First-principles data

Formula, Symmetry, Case, Theory, Remark, Result
ordered Hf0.5Zr0.5O2, #7, "(La_Zr–H_i) defect complex, an ordered alloy, in its lowest form at each charge", DD-r2SCAN, not checked against measurements, "ΔV_rel (q = -2, EF = EV) 15.7 Å^3; relaxation volume at charge -2, Fermi level at the bottom of the conduction band 11.4 Å^3; biaxial strain coefficient of the formation energy ((001) plane, tensile strain positive) in charge state -2, Fermi energy at the valence-band maximum -197 meV/%; strain derivative of the defect formation energy under uniaxial tension along [100], charge state -2, Fermi level at the VBM -23 meV/%"
beta-Ga2O3, C2/m, "Zn on Ga's site next to a vacancy of O, in its lowest form at each charge", DFT-HSE06, not checked against measurements, "ΔV_rel (q = -1, EF = EV) 0.2 Å^3; relaxation volume at charge -1, Fermi level at the bottom of the conduction band -7.2 Å^3; biaxial strain coefficient of the formation energy ((001) plane, tensile strain positive) in charge state -1, Fermi energy at the valence-band maximum 43 meV/%; strain derivative of the defect formation energy under uniaxial tension along [100], charge state -1, Fermi level at the VBM -43 meV/%"
zinc blende AsB, -, "(As_B–Si_B) defect complex, in its lowest form at each charge", DFT-HSE06, not checked against measurements, "V_rel (q = 0) 30.0 Å^3; minimum dE_f/dε over defect orientations for biaxial tensile strain in the (001) plane, charge state 0 -457 meV/%; max. slope of formation energy vs. (001) biaxial tensile strain across orientational variants of the defect, charge 0 -332 meV/%; strain derivative of the defect formation energy for uniaxial stress along [110] (tensile strain positive), charge state 0, minimum over defect orientations -234 meV/%; maximum ∂E_form/∂ε over orientations, uniaxial tension along [110] with lateral relaxation, charge state 0 -118 meV/%"
4H-SiC, P63mc, "Mg on Si's site next to vanadium (V, which isn't a vacancy) on Si's site, in its lowest form at each charge", DD-r2SCAN, not checked against measurements, "ΔV_rel (q = -2, EF = EV) 12.0 Å^3; relaxation volume at charge -2, Fermi level at the bottom of the conduction band 11.0 Å^3; biaxial strain coefficient of the formation energy ((001) plane, tensile strain positive) in charge state -2, Fermi energy at the valence-band maximum -266 meV/%; minimum ∂E_form/∂ε over orientations, uniaxial tension along [100] with lateral relaxation, charge state -2, Fermi level at Ev -126 meV/%; max. dE_f/dε over orientations (uniaxial stress ∥ [100], tensile ε > 0, q = -2, EF = E_VBM) -66 meV/%"
SeZn, -, "Pb_Zn center, in its lowest form at each charge", DFT-HSE06, not checked against measurements, "ΔV_rel (q = +2, EF = EV) 24.8 Å^3; relaxation volume at charge +2, Fermi level at the bottom of the conduction band 47.9 Å^3; biaxial strain coefficient of the formation energy ((001) plane, tensile strain positive) in charge state +2, Fermi energy at the valence-band maximum -82 meV/%; strain derivative of the defect formation energy under uniaxial tension along [110], charge state +2, Fermi level at the VBM -41 meV/%"
Au, -, "C_i center, in the lowest form on its migration path", DFT-PBEsol, this method missed its lab check, relaxation volume 12.5 Å^3
cubic O3Y2, #206, "C_i center, in the lowest form on its migration path", DFT-r2SCAN, a rival form or path lies close; not checked against measurements, "ΔV_rel (q = -2, EF = EV) 12.2 Å^3; relaxation volume at charge -2, Fermi level at the bottom of the conduction band 3.5 Å^3"
monoclinic HfO2, #14, "(S_O–Ta_Hf) defect complex, in its lowest form at each charge", DD-r2SCAN, not checked against measurements, V_rel (q = 0) 1.7 Å^3
corundum (Al2O3), -, "(C_Al–Hf_Al) defect complex, in its lowest form at each charge", DD-r2SCAN, not checked against measurements, "ΔV_rel (q = +2, EF = EV) 12.9 Å^3; relaxation volume at charge +2, Fermi level at the bottom of the conduction band 28.9 Å^3; biaxial strain coefficient of the formation energy ((001) plane, tensile strain positive) in charge state +2, Fermi energy at the valence-band maximum -104 meV/%; strain derivative of the defect formation energy under uniaxial tension along [100], charge state +2, Fermi level at the VBM -37 meV/%"
quartz-type GeO2, -, "In_i center, in the lowest form on its migration path", DFT-r2SCAN, a rival form or path lies close; not checked against measurements, "ΔV_rel (q = +3, EF = EV) 6.0 Å^3; relaxation volume at charge +3, Fermi level at the bottom of the conduction band 26.0 Å^3"
zinc-blende GaP, F-43m, "Cd on Ga's site next to a vacancy of P, in its lowest form at each charge", DD-r2SCAN, the spin is unsure; not checked against measurements, "ΔV_rel (q = -2, EF = EV) -13.4 Å^3; relaxation volume at charge -2, Fermi level at the bottom of the conduction band -7.7 Å^3; lowest (most negative or least positive) strain derivative of the formation energy among defect orientations, (001) biaxial tension, charge state -2, Fermi level at the valence band maximum 9 meV/%; upper bound over defect orientations of the formation energy change per unit tensile biaxial strain in the (001) plane, charge -2, Fermi level at VBM 241 meV/%; minimum ∂E_form/∂ε over orientations, uniaxial tension along [110] with lateral relaxation, charge state -2, Fermi level at Ev -27 meV/%; max. dE_f/dε over orientations (uniaxial stress ∥ [110], tensile ε > 0, q = -2, EF = E_VBM) 135 meV/%"
AsGa, -, "Sb_Ga center, in its lowest form at each charge", DD-r2SCAN, -, "V_rel (q = 0) 21.3 Å^3; strain derivative of the formation energy in charge state 0 under tensile biaxial strain in the (001) plane -114 meV/%; dE_f/dε (uniaxial stress ∥ [110], tensile ε > 0, q = 0) -56 meV/%"
ZnO, -, "technetium-on-zinc substitution, ground-state configuration in each charge state", HSEsol, the spin is unsure; not checked against measurements, "ΔV_rel (q = +2, EF = EV) 10.3 Å^3; relaxation volume at charge +2, Fermi level at the bottom of the conduction band 15.0 Å^3; biaxial strain coefficient of the formation energy ((001) plane, tensile strain positive) in charge state +2, Fermi energy at the valence-band maximum -183 meV/%; minimum ∂E_form/∂ε over orientations, uniaxial tension along [100] with lateral relaxation, charge state +2, Fermi level at Ev -53 meV/%; max. dE_f/dε over orientations (uniaxial stress ∥ [100], tensile ε > 0, q = +2, EF = E_VBM) -45 meV/%"
Ge, -, "Nb_Ge center, in its lowest form at each charge", DFT-HSE06, -, "V_rel (q = 0) 9.5 Å^3; minimum dE_f/dε over defect orientations for biaxial tensile strain in the (001) plane, charge state 0 -69 meV/%; max. slope of formation energy vs. (001) biaxial tensile strain across orientational variants of the defect, charge 0 -29 meV/%; strain derivative of the defect formation energy for uniaxial stress along [110] (tensile strain positive), charge state 0, minimum over defect orientations -34 meV/%; maximum ∂E_form/∂ε over orientations, uniaxial tension along [110] with lateral relaxation, charge state 0 -14 meV/%"
m-O2Zr, -, "(C_O–Mg_Zr) defect complex, in its lowest form at each charge", DD-r2SCAN, not checked against measurements, "ΔV_rel (q = +2, EF = EV) -0.3 Å^3; relaxation volume at charge +2, Fermi level at the bottom of the conduction band 0.3 Å^3; biaxial strain coefficient of the formation energy ((001) plane, tensile strain positive) in charge state +2, Fermi energy at the valence-band maximum -4 meV/%; strain derivative of the defect formation energy under uniaxial tension along [100], charge state +2, Fermi level at the VBM 10 meV/%"
diamond (C), -, "(Al_C–Si_C) defect complex, in its lowest form at each charge", DFT-r2SCAN, -, "ΔV_rel (q = +1, EF = EV) 15.6 Å^3; relaxation volume at charge +1, Fermi level at the bottom of the conduction band 16.4 Å^3; biaxial strain coefficient of the formation energy ((001) plane, tensile strain positive) in charge state +1, Fermi energy at the valence-band maximum -782 meV/%; minimum ∂E_form/∂ε over orientations, uniaxial tension along [110] with lateral relaxation, charge state +1, Fermi level at Ev -532 meV/%; max. dE_f/dε over orientations (uniaxial stress ∥ [110], tensile ε > 0, q = +1, EF = E_VBM) -239 meV/%"
TeZn, -, "(Al_Zn–H_i) defect complex, in its lowest form at each charge", DFT-HSE06, the pair may not be bound; not checked against measurements, "ΔV_rel (q = +2, EF = EV) 27.7 Å^3; relaxation volume at charge +2, Fermi level at the bottom of the conduction band 62.8 Å^3; lowest (most negative or least positive) strain derivative of the formation energy among defect orientations, (001) biaxial tension, charge state +2, Fermi level at the valence band maximum -86 meV/%; upper bound over defect orientations of the formation energy change per unit tensile biaxial strain in the (001) plane, charge +2, Fermi level at VBM -72 meV/%; minimum ∂E_form/∂ε over orientations, uniaxial tension along [110] with lateral relaxation, charge state +2, Fermi level at Ev -53 meV/%; max. dE_f/dε over orientations (uniaxial stress ∥ [110], tensile ε > 0, q = +2, EF = E_VBM) -31 meV/%"
Si3Ti5, #193, "one C atom captured by the Si monovacancy, C next to 6 Ti", DFT-r2SCAN, "rough, from a coarse k-mesh", relaxation volume -4.2 Å^3
tetragonal rutile O2Sn, -, "Bi_Sn center, in its lowest form at each charge", DFT-r2SCAN, not checked against measurements, "ΔV_rel (q = -1, EF = EV) 15.5 Å^3; relaxation volume at charge -1, Fermi level at the bottom of the conduction band 6.9 Å^3; biaxial strain coefficient of the formation energy ((001) plane, tensile strain positive) in charge state -1, Fermi energy at the valence-band maximum -197 meV/%; strain derivative of the defect formation energy under uniaxial tension along [100], charge state -1, Fermi level at the VBM -39 meV/%"
Ni2Si, Pnma, "Br migration by the interstitial mechanism, at rest Br takes a site of Si and pushes that atom out, at the highest saddle for diffusion in three dimensions, Br next to 7 Ni and 2 Si, host Si/Ni displaced off the lattice sites", DFT-r2SCAN, "rough, from a coarse k-mesh", relaxation volume 29.7 Å^3
wurtzite AlN, P63mc, "Sc on Al's site next to Zr on Al's site, in its lowest form at each charge", DFT-r2SCAN, not checked against measurements, "V_rel (q = 0) 17.4 Å^3; strain derivative of the formation energy in charge state 0 under tensile biaxial strain in the (001) plane -379 meV/%; strain derivative of the defect formation energy for uniaxial stress along [100] (tensile strain positive), charge state 0, minimum over defect orientations -155 meV/%; maximum ∂E_form/∂ε over orientations, uniaxial tension along [100] with lateral relaxation, charge state 0 -112 meV/%"
quartz (O2Si), #154, "(B_Si–Li_i) defect complex, in its lowest form at each charge", DFT-HSE06, not checked against measurements, "V_rel (q = 0) -10.6 Å^3; strain derivative of the formation energy in charge state 0 under tensile biaxial strain in the (001) plane 26 meV/%; strain derivative of the defect formation energy for uniaxial stress along [100] (tensile strain positive), charge state 0, minimum over defect orientations 1 meV/%; maximum ∂E_form/∂ε over orientations, uniaxial tension along [100] with lateral relaxation, charge state 0 18 meV/%"
IrO2, #136, "one Ar atom captured by the O monovacancy, Ar next to 3 Ir and 6 O", DFT-r2SCAN, "rough, from a coarse k-mesh", relaxation volume 11.7 Å^3
diamond cubic Si, Fd-3m, "Ga on Si's site next to S on Si's site, in its lowest form at each charge", DD-r2SCAN, -, "ΔV_rel (q = +1, EF = EV) 2.5 Å^3; relaxation volume at charge +1, Fermi level at the bottom of the conduction band -0.2 Å^3; biaxial strain coefficient of the formation energy ((001) plane, tensile strain positive) in charge state +1, Fermi energy at the valence-band maximum -20 meV/%; minimum ∂E_form/∂ε over orientations, uniaxial tension along [110] with lateral relaxation, charge state +1, Fermi level at Ev -12 meV/%; max. dE_f/dε over orientations (uniaxial stress ∥ [110], tensile ε > 0, q = +1, EF = E_VBM) -7 meV/%"